crystal; method; remark; result
film of CuAu(101) on bismuth oxide (010) (bismite type); r²SCAN+rVV10 with HSE06 band edges; -; electron Schottky barrier 1.34 eV
film of cobalt aluminide (110) on hafnium oxide (100) (polar orthorhombic hafnia structure); r²SCAN+rVV10 with HSE06 band edges; -; electron Schottky barrier 2.17 eV
H-phase Ti₂AlN(0001)/rhombohedral La₄Ti₃O₁₂(011̄2) stack; r²SCAN+rVV10 with HSE06 band edges; this method failed a lab check: a barrier's change between two metals on one substrate; "electron Schottky barrier 0.47 eV; hole Schottky barrier 4.03 eV"
a-Hf₀.₈Ba₀.₂O₁.₈/indium phosphide insulator-semiconductor interface; r²SCAN with hybrid band edges; "a learned potential made the glass; this method failed its lab check"; "electron injection barrier 2.68 eV; hole injection barrier 2.147 eV"
orthorhombic V₃B₄(001)/tetragonal AgIn₅Se₈(001) stack; r²SCAN+rVV10 with HSE06 band edges; this method failed a lab check: a barrier's change between two metals on one substrate; "electron Schottky barrier 0.57 eV; hole Schottky barrier 0.61 eV"
film of copper(001) on zinc tungstate (010) (wolframite type); r²SCAN+rVV10 with HSE06 band edges; -; electron Schottky barrier 0.56 eV
P42/mnm IrO2(110) on P-4m2 HgCdTe2(001) [zincblende (100)]; r²SCAN+rVV10 with HSE06 band edges; this method failed a lab check: a barrier's change between two metals on one substrate; "electron Schottky barrier -0.03 eV; hole Schottky barrier 0.46 eV"
I4/mcm TiSb2(110) on P4/nmm NdOCl(001); r²SCAN+rVV10 with HSE06 band edges; "this method failed a lab check: a barrier's change between two metals on one substrate; 4f levels left out"; "electron Schottky barrier 1.72 eV; hole Schottky barrier 4.22 eV"
titanium nitride/cadmium telluride (001) interface; r²SCAN with HSE06 band edges; "this method failed a lab check: a barrier's change between two contacts on one III–V crystal; this method failed a lab check: a barrier's change between two nitrides or other such compounds on Si or Ge"; "electron Schottky barrier 0.38 eV; hole Schottky barrier 0.86 eV"
Y on AlGaSb2(001); r²SCAN with HSE06 band edges; "this method failed a lab check: a barrier's change between two contacts on one III–V crystal; this method failed a lab check: a barrier's change between two nitrides or other such compounds on Si or Ge"; "electron Schottky barrier 0.20 eV; hole Schottky barrier 0.65 eV"
TiPdGe/zinc oxide (0001) interface; r²SCAN with HSE06 band edges; this method failed its lab check; "electron Schottky barrier -0.63 eV; hole Schottky barrier 3.13 eV"
platinum silicide/silicon(111) interface, with segregated Sc; r²SCAN with HSE06 band edges; this method failed its lab check; "electron Schottky barrier 0.53 eV; hole Schottky barrier 0.59 eV"